DFT results

HSE06 run on monoclinic RhMnNi2Se8 (space group C2/m), at 1 GPa (remark: not the ground state) finished: calculated VBM–CBM gap = 0.00 eV